First-principles data

[PET-MAD-S 1.6+D3(BJ) (machine-learned potential)] HfTiS3Se [Cm, monoclinic]: incompressibility = 39 GPa
[r²SCAN] Ag3Cu2NiIn2 [R3m, rhombohedral], pressure: 20 GPa: volume per atom = 14.1 Å³/atom
[PBEsol] In5Al2P5As2 [Imm2, orthorhombic]: volume per atom = 24.6 Å³/atom
[PBEsol] RuMnPt3Ni [P4mm], at 2 GPa: magnetic moment = 0.67 μ_B/atom
[PBEsol] PbCd4Se5 [Imm2, orthorhombic]: hole conductivity effective mass (directional harmonic mean) = 2.308 mₑ
[HSE06] Cu2In2Te3S [C2, monoclinic], uniaxial [001] strain of +2.4%, laterally clamped: calculated minimum direct band gap = 0.975 eV, E_strain = 2.726 meV atom⁻¹, stress along the uniaxial loading direction (positive for tension) = 1.810 GPa
[LDA] Na2Cu2CrTe4 [C2/m, monoclinic]: magnetic moment = 0.31 μ_B/atom
[PBEsol] AuCu2Sn4 [C2/m, monoclinic]: density of states N(E) averaged over approximately E_F ± 0.2 eV = 0.373 states/eV per atom, modulus of rigidity (Hill average) = 24.42 GPa, E_Hill = 66.74 GPa, Voigt-Reuss-Hill Poisson ratio ν_VRH = 0.366, aggregate compressional wave velocity V_P = 3.542 km/s, shear sound speed (polycrystalline) = 1.627 km/s
[SOGGA] TiCuNi3Al [Amm2, orthorhombic]: volume per atom = 11.8 Å³/atom
[r²SCAN] MnIr3Al2 [P-3m1, trigonal]: magnetic moment = 0.71 μ_B/atom
[PBEsol] UReB3 [P63/mmc, hexagonal], +0.8% strain applied along the [11-20] axis (remark: without LO-TO splitting): maximum zone-center phonon frequency (no LO-TO splitting) = 957 cm^-1
[r2SCAN-L] Ni3Ti-type TiPt3 (remark: doubtful: the average over energy may be far from the value at the Fermi level itself, and can even change the other way): density of states N(E) averaged over approximately E_F ± 0.4 eV = 0.567 states/eV per atom